* BaZrO3 (barium zirconate) (No. 140), Ca-for-Zr substitution, 25% Ca: DFT (LDA) total spin magnetic moment of the cell 2 Bohr magnetons, largest atomic spin magnetic moment 0.259 Bohr magnetons
* ZnAl2GeN4 (No. 121), Bi-for-Zn substitution, 1 in 5: OFR2 (remark: doubtful) total spin magnetic moment of the cell 0.333 Bohr magnetons, largest atomic spin magnetic moment 0.052 Bohr magnetons
* chalcopyrite magnesium germanium phosphide, Ag-for-Mg substitution, 1 in 10: PBEsol+D3(BJ) (remark: doubtful) total spin magnetic moment of the cell 0.307 Bohr magnetons, largest atomic spin magnetic moment 0.040 Bohr magnetons
* CuGaSi2O6 (No. 146), neutral Ga on the Si site (site 2 of 2), 40-atom cell: PBEsol+D3(BJ) (remark: doubtful) total spin magnetic moment of the cell 0.001 Bohr magnetons, largest atomic spin magnetic moment 0.000 Bohr magnetons